Computed values

wurtzite AlN [P63mc], Be on Al's site next to Mg on Al's site, charge -1, spin 1/2, about Cs symmetry, nucleus: Al with 4 N at 1.87 to 1.92 Å, 2.79 Å from the atom with the most spin by PBEsol on HSE06 geometries (remark: the sign means little, as η is near 1) => quadrupole coupling constant CQ(²⁷Al) 3.85 MHz
corundum (aluminum(III) oxide), Zn_Al–N_O, charge 0, spin 1, about C1 symmetry, nucleus: Al with 5 O at 1.84 to 1.96 Å and 1 N at 1.94 Å, 1.94 Å from the atom with the most spin by DD-PBE0 on HSE06 geometries => quadrupole coupling constant CQ(²⁷Al) -2.37 MHz, net unpaired spin inside the atomic Voronoi polyhedron 0.007 electrons